Simulation summary

formula  space group  system  functional  remark  result
monoclinic HfO2  P2_1/c  H_i-W_Hf pair, charge +1, spin 1, about C1 symmetry, nucleus: Hf with 7 O at 2.04 to 2.25 Å, 3.36 Å from the atom with the most spin, the lower in isotropic coupling's size of 2 such  PBEsol on HSE06 geometries  -  net spin on the atom (in its Voronoi cell) 0.009 electrons
C-type Y2O3  -  Hf_Y-Al_Y pair, ground-state configuration in each charge state  DD-r²SCAN  not checked against measurements  relaxation volume (charge +1, Fermi level at the valence band top) -16.7 Å³; relaxation volume (charge +1, Fermi level at the conduction band bottom) -12.0 Å³; slope of the formation energy with tensile biaxial strain in the (001) plane (charge +1, Fermi level at the valence band top, minimum over orientations) 140 meV/%; slope of the formation energy with tensile biaxial strain in the (001) plane (charge +1, Fermi level at the valence band top, maximum over orientations) 183 meV/%; slope of the formation energy with tensile strain under uniaxial stress along [110] (charge +1, Fermi level at the valence band top, minimum over orientations) -18 meV/%; slope of the formation energy with tensile strain under uniaxial stress along [110] (charge +1, Fermi level at the valence band top, maximum over orientations) 131 meV/%
MoO2Cl2 adsorbed on (2×2)-reconstructed GaAs(100) ending in As-S pairs  -  adsorbed as the whole molecule, 0.78 per square nanometre  r²SCAN+rVV10  -  net Bader charge on the adsorbate -0.33 e; vacuum level shift on adsorption 0.81 eV
hydroxylated anatase TiO2(001) surface (4.7 terminal OH/nm²)  -  Ti atom (in C12H30N3Ti; bonded to 3 N, and to O of the surface) of the adsorbed product of the step O-H* + Ti(NEt2)4 → O-Ti(NEt2)3* + HNEt2, at a coverage of 0.78/nm²  PBEsol ΔSCF on r²SCAN+rVV10 geometries  its lab check passed, but had no case like this; the real surface's full reconstruction is left out; the product may have lower forms; less sure for a transition metal in a compound  core-level Ti 2p3/2 binding-energy shift (relative to the substrate's own line) -2.54 eV
amorphous In-Ga-Zn oxide (In:Ga:Zn = 2:1:2)  -  O atom (neighbours Ga at 1.91 Å (which has 4 O), Zn at 2.02 Å (4 O), Zn at 2.15 Å (4 O), In at 2.18 Å (5 O); 2.38 Å from the defect) at an O vacancy (charge +2; the missing O was bonded to 1 In, 1 Ga and 2 Zn; nearest metals Ga at 2.1 Å, Zn at 2.4 Å, In at 2.6 Å, Zn at 2.8 Å and In at 3.1 Å), 1 eV broadening, energy scale calibrated to ZnO's measured peak  LAK with a full core hole on r²SCAN geometries  not checked against measurements; a learned potential made the glass; includes a lasting rearrangement of the glass  peak cross-section of the O K-edge absorption (1st of 4 peaks) 1.04 Mb; peak cross-section of the O K-edge absorption (2nd of 4 peaks) 0.45 Mb; peak cross-section of the O K-edge absorption (3rd of 4 peaks) 0.44 Mb; peak cross-section of the O K-edge absorption (4th of 4 peaks) 0.43 Mb
m-ZrO2  -  Ta_Zr-Hf_Zr pair, charge +1, atom: Hf with 7 O at 2.05 to 2.29 Å, part of the defect  r²SCAN ΔSCF  such values missed their lab check, which had only other elements; the frozen core may make Hf's shifts 10 to 20% too large  core-level Hf 4f binding-energy shift (relative to Hf on Zr's site at charge 0) 0.23 eV; initial-state part of the Hf 4f shift (relative to Hf on Zr's site at charge 0) 0.22 eV; final-state (screening) part of the Hf 4f shift (relative to Hf on Zr's site at charge 0) 0.01 eV
β-Si3N4(0001) with 6.0 NH2 and 6.0 NH per nm²  -  band of the rock of CH2 bonded to two C (mixed with the bend of CH bonded to two C and Ru; the lower in wavenumber of 2 such; one mode per cell) at the reacting site after the step Ru(chd)(CO)3 → Ru(chd)(CO)2* + CO (chd = 1,3-cyclohexadiene), 1.5 nm² cell  rev-vdW-DF2  not checked against measurements; the product may have lower forms  infrared intensity (per cell, field normal to the surface) 8.9 km/mol
alpha-Al2O3  R-3c  Ag on Al's site, charge +1, spin 1/2, about C1 symmetry, nucleus: O with 3 Al at 1.86 to 1.99 Å and 1 Ag at 1.96 Å, 1.96 Å from the atom with the most spin  DFT-HSE06  -  principal ¹⁷O hyperfine value (smallest in size) -4.94 MHz; principal ¹⁷O hyperfine value (middle in size) -5.03 MHz; principal ¹⁷O hyperfine value (largest in size) -19.4 MHz; core-polarization part of the isotropic ¹⁷O hyperfine coupling 3.37 MHz
bare WC(0001), ending in W  -  ordered monolayer of the carboxylic acid C19H38O2 (R-COOH → RCOO* + ½ H2, R = octadecyl)  rev-vdW-DF2  not checked against measurements; a small difference, which magnifies errors; at one density or more, a carboxylate has bent over, and binds through its carbon too  reaction energy per added molecule (on going from 3.90 to 4.55 per nm², negative if favourable) -3.9 eV; reaction energy per added molecule (on going from 4.55 to 5.47 per nm², negative if favourable) -3.7 eV
gaseous ZnCp2  -  name: bis(cyclopentadienyl)zinc  G0W0@ωB97X-D3(BJ)//ωB97X-D3(BJ)  not checked against measurements  binding energy of occupied level 8 (counted from the highest, with levels of like energy grouped) 14.1 eV; binding energy of occupied level 9 (counted from the highest, with levels of like energy grouped) 16.3 eV; binding energy of occupied level 10 (counted from the highest, with levels of like energy grouped) 16.5 eV; binding energy of occupied level 11 (counted from the highest, with levels of like energy grouped) 16.6 eV; binding energy of occupied level 12 (counted from the highest, with levels of like energy grouped) 16.6 eV; binding energy of occupied level 13 (counted from the highest, with levels of like energy grouped) 17.0 eV
inward diffusion of H at the Si/Ti-terminated Ti5Si3(0001) surface  -  2.1 H atoms/nm², from its most stable site up to 2.15 Å deep to that 2.15 to 4.3 Å deep, no tunneling  RPBE + harmonic transition-state theory on rescaled rev-vdW-DF2 geometries and vibrations  not checked against measurements  log10 of the rate constant in s⁻¹ (200 °C) 8.8; log10 of the rate constant in s⁻¹ (300 °C) 9.5; log10 of the rate constant in s⁻¹ (400 °C) 10.0
amorphous oxide with a metal composition of In:Ga:Zn = 5:1:6  -  O atom (bonded to 1 In, 1 Ga and 2 Zn at 1.92 to 2.15 Å), defect-free quenched configuration #6  LAK on r²SCAN geometries  such values missed their lab check; a learned potential made the glass  quadrupole coupling C_Q of ¹⁷O -1.97 MHz